Within r2SCAN+rVV10, the reaction O-[C6H15Si]* + HfCp(NMe2)3 → O-Hf(C5H5)(NMe2)2* + [C6H15Si]NMe2 (HfCp(NMe2)3 = (cyclopentadienyl)tris(dimethylamido)hafnium) at a full inhibitor layer of butyl(dimethylamino)dimethylsilane (bound by SiMe2(nBu)(NMe2) + H* → SiC6H15* + C2H7N; 2.1 per nm²) on non-crystalline SiO₂ with 4.1 surface OH groups per square nanometer (slab cell with a surface area of 1.45 nm²) (remark: not checked against measurements; a higher saddle may lie on the way; from a constrained structure, not a true saddle; one patch of a glass that a learned potential made; the slab has a lower form) is found to have an energy of the transition state with respect to the separated reactants of 2.24 eV and an ETS − EIS, with the adsorbed state as initial state (IS) of 3.00 eV.
The reaction Si-N + H2 → Si-H + H-N of one molecule with one Si-N bond in amorphous Si3N4 (lowest found in a search over such bonds) was studied in r2SCAN+rVV10 (remark: barely checked against measurements; a learned potential made the glass; probably about 0.2 eV too low, to judge by coupled cluster on molecules), where its energy of the transition state with respect to the separated reactants (free molecule and glass) equals 1.50 eV.